Calculated properties

| Crystal | Symmetry | System | Method | Remark | Result |
|---|---|---|---|---|---|
| α-cristobalite SiO₂(101) with 4.9 single silanols per nm² | - | one impact of a neutral 25 eV Ar atom, incident along the normal, aimed at a point 0.1 Å from the highest Si atom, on a line that passes 0.87 Å from O at the top and 1.68 Å from H 0.1 Å above the top, slab at 0 K, depths below the host's highest atom, negative above it | r2SCAN molecular dynamics | the total energy wasn't well conserved; one trajectory, not a mean | net potential-energy increase ΔE_p after 297.5 fs 5.35 eV |
| adsorbate-free W(110) | - | Si atom (bonded to N and 3 C) of intact adsorbed trimethyl(pyrrolidino)silane, coverage = 0.88/nm2 | PBEsol ΔSCF on r2SCAN+rVV10 geometries | not checked against measurements; the hole is probably overscreened in this small cell | core-level Si 2p3/2 binding-energy shift (relative to Si bonded to N and 3 C in gaseous SiMe3(NC4H8), after adding the adsorbate-free surface's work function) 0.39 eV |
| AlN(101̄0) passivated with one NH₂ group on every outermost Al and one H atom on every outermost N | - | band of the twist of NH2 bonded to Al and Hf (mixed with the wag of NH2 bonded to Al and Hf; one mode per cell) at the reacting site before the step N-H* + N-Hf(NH2)3* → (N)2Hf(NH2)2* + NH3 (earlier: HfCl4 binds at N-H and loses Cl as HCl, then NH3 replaces the grafted group's Cl with NH2, releasing HCl (three times)), 0.9 nm² surface cell | r2SCAN+rVV10 | - | relative contribution of the named vibration to the band 33 % |
| hydrogenated amorphous silicon carbide (SiC:H) with 42% H (modelled as Si40C44H60) | - | reaction Si-CH3 + HBr → Si-Br + CH4 of one molecule with one Si-CH3 bond, at one 1.88 Å bond picked for a low transition state, with the attacked Si bonded to 4 C, and the leaving C to 3 H and 1 Si at angles of 106°, 108° and 120° to the bond, in the product | r2SCAN+rVV10 | the glass is a bond-switching model | Bader charge on the attacked Si atom 2.73 e; q_Bader(Br of the molecule) -0.69 e |
| S-covered Cu(100) at a coverage of 3.9 S atoms/nm², starting from the clean surface | - | reaction H2S(g) → S(surface) + H2(g), 1.01 nm² supercell | rev-vdW-DF2//r2SCAN+rVV10 | r2SCAN+rVV10 missed its lab check | average reaction energy from zero to this coverage -1.77 eV |
| monoclinic (P21/c) ZrO2 with La on 6.25% of the cation sites and Cl on 3.12% of the anion sites | - | stress-free, one quasi-random Zr30La2O62Cl2 cell | DFT (PBEsol) | not checked against measurements | total energy difference with respect to the polar Pca2_1 polymorph -46.7 meV per formula unit |
| Si₂Ti | Cmcm, No. 63 | beryllium-on-silicon substitution, lowest-energy inequivalent site | PBEsol on r2SCAN geometries | not checked against measurements | Be impurity formation energy, referenced to bulk Be and bulk Si 0.14 eV |
| amorphous multicomponent oxide with In, Ga and Zn cations in a mole ratio of 3:2:1 | - | O atom (bonded to 2 Ga and 1 Zn; 3.22 Å from the defect) at an O vacancy (charge 0; the missing O was bonded to 2 In, 1 Ga and 1 Zn; nearest metals In at 1.7 Å, Ga at 1.8 Å, Zn at 2.2 Å, In at 2.4 Å and In at 3.4 Å) | r2SCAN meta-GGA | not checked against measurements; a learned potential made the glass; with the core hole its sign may differ | initial-state O 1s core-level binding energy shift relative to the O average in the defect-free film 0.67 eV; O 1s binding energy shift without final-state effects, relative to the same atom in the absence of the defect 0.38 eV |
| wurtzite GaN | - | calcium-on-gallium substitution next to a hydrogen interstitial, charge +1, spin 1/2, about C1 symmetry, nucleus: Ga with 4 N at 1.91 to 1.98 Å, 1.98 Å from the atom with the most spin | PBEsol on HSE06 geometries | - | ⁶⁹Ga quadrupolar coupling constant C_Q 14.6 MHz; ∫(ρ↑ − ρ↓) dV over the atom's Voronoi cell 0.000 electrons |
| diffusion of the Si vacancy along the coincidence interface of tetragonal MoSi2(110) with β-Si3N4(0001) | - | 3:1 coincidence cell, rotation angle 29.9°, Si₃N₄ strained by 3.1% and 2.8% | r2SCAN meta-GGA | this method missed its lab check; an idealized interface | E_segr vs the same defect in bulk MoSi₂ (<0 = bound) -0.27 eV |
| gas-phase ligand exchange Co(tmeda)Cl2 + AlI3 → Co(tmeda)ClI + AlClI2 | - | tmeda: tetramethylethylenediamine | PBE0-D3(BJ)//ωB97X-D3(BJ) | not checked against measurements | 298 K reaction enthalpy -23.7 kJ/mol |
| c-BP | - | silver-on-boron substitution | HSE06 hybrid DFT | - | minimum Ag–P interatomic distance in charge state +1 2.25 angstrom; off-center displacement of Ag (charge state +1) 0.15 angstrom; minimum Ag–P interatomic distance in charge state 0 2.24 angstrom; off-center displacement of Ag (charge state 0) 0.11 angstrom |
| reaction (CH3)2NNH2* → N(CH3)2* + NH2* on Ir(111) precovered with 1.9 hfac per nm² | - | 1.61 nm² cell, hfac: hexafluoroacetylacetonate | rev-vdW-DF2 | this method missed its lab check on clean surfaces' barriers; any barrier to entering the layer is left out | TS energy vs. gas-phase reactant -1.86 eV |
| clean m-HfO₂(001) | - | O atom (bonded to H and C, and to Hf of the surface; donating an H bond to O) of intact adsorbed HCOOH, coverage = 0.95/nm2 | PBEsol ΔSCF on r2SCAN+rVV10 geometries | not checked against measurements; the surface is metastable, as it has a lower form; at best metastable, as a reacted form is lower; a bond of the surface opens | O 1s BE shift (ref. O bound to H and C in HCOOH gas) -1.88 eV |
| the gas-phase silylation ScCl3 + Si2Cl6 → Sc(SiCl3)Cl2 + SiCl4 | - | - | PBE0-D3(BJ)//ωB97X-D3(BJ) | not checked against measurements; the saddle lies below the separated products | enthalpy of the singlet transition state relative to the separated reactants at 298 K 60.3 kJ/mol |
| the aqueous cleavage of the Si-Cl bond of Si(SiH3)3-Cl (a cluster model of silicon after a halogen's etch) by OH⁻ | - | no further explicit waters, etchant at 1 mol/L, direct path with no adduct | ωB97M-V/SMD//B3LYP-D4 | this method missed its lab check; with so few waters the separated reactants lie too high, so the etchant seems too reactive | electronic energy of the pre-reaction complex with respect to the separated reactants -8.8 kJ/mol; electronic energy of the exit-channel complex relative to the separated-reactant asymptote -159.5 kJ/mol |
| monoclinic O₂Zr | - | arsenic-on-zirconium substitution, μ_tot(q = +1) = 0 μB, μ_tot(q = 0) = 1 μB | HSE06 hybrid DFT | one charge is never the lowest (negative U); such energies were too low in their lab check | vertical emission energy for radiative electron capture at charge state +1 0.39 eV; optical ionization energy (vertical) for electron detrapping from charge 0 4.48 eV |
| reaction Al(C₂H₅)₃I* → Al(C₂H₅)₂I* + C₂H₅* on Al/Cu-terminated η2-CuAl(001) (axes b < c < a) | - | - | harmonic transition-state theory on RPBE//rev-vdW-DF2 | - | log10 of the rate constant of the forward reaction in s⁻¹ at 200 °C 10.3; log10 of the rate constant of the forward reaction in s⁻¹ at 300 °C 10.9; log10 of the rate constant of the forward reaction in s⁻¹ at 400 °C 11.3; log10(k_rev/s⁻¹) at 300 °C, per site at unit coverages 5.2 |
| fluorinated α-Al₂O₃(0001) with 10.2×10¹⁴ F/cm² | - | ligand transfer F* + Si(CH3)3(NMe2) → NMe2* + SiF(CH3)3, which hands NMe2 to a top Al atom (originally bonded to 2 O and 2 F), 1.37 nm² supercell | rev-vdW-DF2//r2SCAN+rVV10 | r2SCAN+rVV10 missed its lab check on barriers; the starting site has a lower form | intrinsic barrier from the adsorbed state 1.18 eV; saddle-point energy relative to the separated reactants -0.17 eV; E_TS − E_products(ads) 0.18 eV; overall activation energy with desorption included, taken as the largest climb from any state to a later one 1.18 eV |
| BH₃ adsorbed on Mo(321) already carrying 6.3 I adatoms per square nanometre | - | supercell area of 1.11 nm² | optB88-vdW//rev-vdW-DF2 | the same calculation in rev-vdW-DF2 missed its lab check on clean surfaces | adsorption energy E_ads (negative = bound) -1.99 eV; adsorption energy penalty vs. the clean surface (positive = weaker binding) 0.65 eV |
| NV | P6̄m2, No. 187 | migration of the sodium interstitial | r2SCAN meta-GGA | a structure wasn't relaxed in its final electronic state | Bader charge of Na in the lowest-energy configuration 0.77 e; magnetic moment of Na in the lowest-energy state 0.04 Bohr magnetons; defect relaxation volume in the ground state 14.5 Å3; nearest sodium-vanadium separation in the lowest-energy state 1.95 angstrom; nearest sodium-nitrogen separation in the lowest-energy state 2.11 angstrom |
| alpha-quartz GeO₂ | P3₁21, No. 152 | migration of the magnesium interstitial, path: the lowest for long-range travel along one line, charge +2 | HSE06 hybrid DFT | a rival form or path lies close; not checked against measurements | pressure derivative of the migration barrier, dE_m/dP 4.6 Å3; strain derivative of the migration barrier for biaxial strain in the (001) plane (tensile positive) -47 meV/%; minimum strain derivative of the migration barrier over orientations, uniaxial stress along [100] (tensile strain positive) -34 meV/%; largest (most positive) strain coefficient of the migration energy among orientations, under uniaxial tension along [100] 16 meV/% |
| the aqueous cleavage of the Si-O bond of Si(OH)3-OAl(OH)2(H2O) (a cluster model of a silicate of Al) by acid hydrolysis with H3O⁺ | - | 3 further explicit waters, etchant at 1 mol/L, associative path | LC-ωPBE-D3(BJ)/SMD//B3LYP-D4 | this method missed its lab check; includes the metal's uptake of water; the metal may hold too few waters; forms with a further bridge, which can be much lower, were left out | free energy of the pre-reaction complex with respect to the isolated reactants at 25 °C -21.7 kJ/mol; free-energy difference at 25 °C (first intermediate, an adduct, minus separated reactants) 38.7 kJ/mol; ΔG of TS2 vs. separated reactants (H transfer, 25 °C) 45.2 kJ/mol; Gibbs free energy of the second intermediate (adduct) relative to the separated reactants at 25 °C 20.3 kJ/mol; Gibbs free energy of TS3 (Si-O bond cleavage) relative to the separated reactants at 25 °C 43.3 kJ/mol |
| decomposition of chemisorbed or physisorbed CH₂C(CH)CH₂ to surface-bound CH₂C(CH)CH and H on Al/Ru-terminated RuAl(110) | - | - | r2SCAN+rVV10//rev-vdW-DF2 | not checked against measurements; the slab's lower magnetic state isn't used | Δ_rE for separately adsorbed species -0.03 eV |